At the DFT (PBE) level, Sr2OBr2 (Cmmm) (remark: without LO-TO splitting) shows an ω_max(Γ) of 380 1/cm.